Crystal & Symmetry & Method & Cd-site bond length averaged over the 6 nearest neighbours [Å] \\
\hline
Cd6S5Se & #12 & PBE & 2.765 \\